Formula & Space group & System & Functional & Remark & Result \\
\hline
NbCu2KSe4 & Ama2 & N substitutional on Se, Wyckoff site 4b, x = 0.25, y = 0.5, z = 0.5, growth conditions minimizing the defect formation energy & r²SCAN+rVV10 with HSE06 band edges & - & defect formation energy at the valence band maximum (q = +1) 2.17 eV; defect formation energy at the valence band maximum (q = 0) 2.40 eV; defect formation energy at the valence band maximum (q = -1) 3.12 eV \\
carbon & Fd-3m & divacancy & hybrid DFT (HSE06) & - & E_bind ((V_C-V_C)^{2+} from V_C^{1+} + V_C^{1+}, energy released on pairing) 3.55 eV; E_bind ((V_C-V_C)^{1+} from V_C^{0} + V_C^{1+}, energy released on pairing) 4.00 eV; E_bind ((V_C-V_C)^{0} from V_C^{0} + V_C^{0}, energy released on pairing) 3.75 eV; E_bind ((V_C-V_C)^{1-} from V_C^{1-} + V_C^{0}, energy released on pairing) 3.67 eV; E_bind ((V_C-V_C)^{2-} from V_C^{1-} + V_C^{1-}, energy released on pairing) 2.84 eV \\
AgCd2InS4 & I-42m & (101) surface, ending in half a plane of Ag over S, from the bulk band edges & hybrid DFT (HSE06) & - & conduction band minimum below the vacuum level 4.70 eV \\
Co2ErB2(001) slab & I4/mmm & outermost layer a half-occupied layer of Er, subsurface B & DFT (r2SCAN) & - & vacuum work function 2.03 eV \\
WMoS4 & Cmm2 & - & hybrid DFT (HSE06) & - & calculated band gap energy Eg of the free-standing monolayer 2.21 eV \\
monoclinic hafnium oxide & P2_1/c & Zr substitutional on Hf adjacent to a vacancy on the Hf sublattice & DFT (r2SCAN) & Zr_Hf–v_Hf(-4) may not be converged & metastable (4−/3−) level relative to the valence band maximum 1.04 eV \\
antifluorite distrontium silicide(110) slab & - & outermost layer Sr2Si, subsurface Sr2Si, from the bulk band edges & DFT (r2SCAN) & - & conduction band minimum below the vacuum level 2.63 eV \\
ZnBa2TeO6(0001) slab & R-3m & outermost layer a half-occupied layer of Zn, subsurface BaO3, from the bulk band edges & DFT (r2SCAN) & - & conduction band minimum below the vacuum level 1.29 eV \\
Ba8Al10O5(BO3)12 & P-1 & K on Ba's site, site 2i at 0.28 0.45 0.86, in the growth that favours it most & r²SCAN with HSE06 band edges & further charges may be stable & midgap formation energy -0.16 eV \\
AgInTeSe & Cc & Fe on In's site & r²SCAN+rVV10 with HSE06 band edges & - & number of unpaired electrons per defect of charge 0 5; number of unpaired electrons per defect of charge -1 4 \\
CuMgAs & P4/nmm & Cu antisite on the Mg site & hybrid DFT (HSE06) & - & (1−/0) level relative to the valence band maximum 0.00 eV; (1−/0) level's depth below the conduction band minimum 0.23 eV \\
DyTb2Cs3S6 & C2/m & Zr substitutional on Tb, at the allowed chemical potentials that minimize its formation energy & r²SCAN+rVV10 with HSE06 band edges & further charges may be stable & midgap formation energy -0.50 eV \\
MoSi2-type Al2Fe(001) slab & I4/mmm & outermost layer Al, subsurface Fe & DFT (r2SCAN) & - & surface energy γ 1.60 J/m2 \\
TiHf3O8(-112) slab & P-1 & outermost layer 2 O, subsurface 3 O & DFT (r2SCAN) & - & surface energy γ 1.12 J/m2 \\
Be5Te3Se2(100) slab & I-4m2 & outermost layer Be5Te3Se2, subsurface Be5Te3Se2, from the bulk band edges & hybrid DFT (HSE06) & - & IP 5.73 eV \\
Ba3GdInS6 & R-3c & (05-54) surface, ending in S over S and S, from the bulk band edges & hybrid DFT (HSE06) & - & IP 5.63 eV \\
Ga2Pt3Ca(20-21) slab & P6/mmm & outermost layer Ga, subsurface 3 Pt and, on the other side, outermost layer Ca, subsurface Ga & DFT (r2SCAN) & - & surface energy γ̄ (mean of top and bottom surfaces) 1.33 J/m2; mean direction-averaged surface stress (tensile positive) 1.5 N/m \\
C15 Ir2Sc(100) slab & Fd-3m & outermost layer 2 Ir, subsurface Sc & DFT (r2SCAN) & - & vacuum work function 4.87 eV \\
NbCrAlC & P6_3/mmc & random solid solution & DFT (r2SCAN) & - & mean abs. μ_spin in Cr spheres 1.71 μ_B; mean abs. μ_spin in C spheres 0.05 μ_B \\
barium manganate(V) & R-3m & (0001) surface, outermost layer Ba, subsurface 3 O, from the bulk band edges & hybrid DFT (HSE06) & - & IP 4.55 eV \\
C15 Ni2Sc(111) slab & - & outermost layer Sc, subsurface Ni and, on the other side, outermost layer 3 Ni, subsurface Sc & DFT (r2SCAN) & - & surface energy γ̄ (mean of top and bottom surfaces) 2.13 J/m2; mean direction-averaged surface stress (tensile positive) 1.5 N/m \\
SnAu2K2S4 & P-1 & F substitutional on S, 2i site at (0.21, 0.5, 0.26) & hybrid DFT (HSE06) & - & (1−/1+) level relative to the valence band maximum 1.67 eV; (1−/1+) level's depth below the conduction band minimum 0.99 eV \\
Nb0.25Cr0.75 & Im-3m & random solid solution & DFT (r2SCAN) & - & V/N 14.4 Å³ per atom \\
CdMg2Te3 & Cc & vacancy on the Mg sublattice, Wyckoff position 4a (0, 0.08, 0) & hybrid DFT (HSE06) & further charges may be stable & (0/2+) level relative to the valence band maximum 0.56 eV; (0/2+) level's depth below the conduction band minimum 2.15 eV; (1−/0) level relative to the valence band maximum 1.00 eV; (1−/0) level's depth below the conduction band minimum 1.71 eV; (2−/1−) level relative to the valence band maximum 1.00 eV; (2−/1−) level's depth below the conduction band minimum 1.71 eV \\